First-principles data

| Crystal | Symmetry | System | Functional | Result |
|---|---|---|---|---|
| W4CuAgGa2 | Pm | +1.5% biaxial strain in the (001) plane | HSEsol | density of states N(E) averaged over approximately E_F ± 0.2 eV 0.326 states/eV per atom; total energy per atom referenced to zero strain 6.014 meV per atom; average in-plane normal stress (+ tensile, − compressive) 4.043 GPa |
| AlCu₂GaY | I4mm, no. 107 | at 5 gigapascals | SevenNet-l3i5 (machine-learned potential) | average volume per atom 17 A^3/atom |
| Al₅FeHf | P4/mmm, no. 123 | - | SCAN | density of states N(E) averaged over approximately E_F ± 0.2 eV 0.379 states/eV per atom |
| Bi₃CaFe₃O₁₂Ti | R3, no. 146 | lattice fixed to that of SrBi₃Fe₃TiO₁₂ | r²SCAN | magnetic moment 0.8 Bohr magnetons per atom |
| Co₄Ge₄V₃Zr | Pm, no. 6 | lattice fixed to that of V₃WCo₄Ge₄ | r²SCAN | calculated VBM–CBM gap 0.0 eV |
| Fe₅GaGeMn | Amm2, no. 38 | +1.5% uniaxial deformation along [010] | rMS-RPBEl | magnetic moment 1.5 Bohr magnetons per atom |
| CoPt2Cu3 | Pmmm | - | HSE | longitudinal sound speed in the polycrystalline material 4.335 km/s; transverse acoustic velocity v_T in polycrystalline form 2.178 km/s; Debye temperature from elastic wave velocities 306.9 K |
| Hf₅N₈Sc₂Zr | I4/mmm, no. 139 | - | r²SCAN | calculated VBM–CBM gap 0.0 eV |
| La2Sn2O7 | Fd-3m | - | revTPSS | average volume per atom 14 A^3/atom |
| AuMgY₂ | Fm3̄m, no. 225 | -1% (111) biaxial strain | LDA | calculated VBM–CBM gap 0.0 eV |
| BaNiS₃ | P6₃/mmc, no. 194 | - | PET-OMAD-S (machine-learned potential) | average volume per atom 20 A^3/atom |
| Y4AuAsSe2 | P2/m | - | GGA-PBEsol | average volume per atom 24 A^3/atom |